Q: What does r²SCAN give for an O atom (bonded to 1 Ga and 2 Zn at 1.83 to 1.95 Å) in InGaZnO<sub>4</sub> (amorphous, low density, 5.24 g/cm³) (defect-free, quenched sample 8) (remark: such values missed their lab check; a learned potential made the glass)?
A: The ¹⁷O C_Q is 5.72 MHz and the asymmetry η<sub>Q</sub> of the quadrupole coupling tensor is 0.60.

Task: estimate the HSE06 on r2SCAN geometries result for an O atom (bonded to 1 In, 1 Ga and 1 Zn; 2.42 Å from the defect) at an O vacancy (charge +2; the missing O was bonded to 1 In, 1 Ga and 2 Zn; nearest metals Zn at 2.4 Å, In at 2.5 Å, Zn at 2.7 Å, Zn at 2.9 Å and Ga at 3.0 Å) in In-Ga-Zn oxide (amorphous, 1:1:2 metal atomic ratio) (remark: such values missed their lab check; a learned potential made the glass; includes a lasting rearrangement of the glass).
Answer: ¹⁷O C_Q 5.19 MHz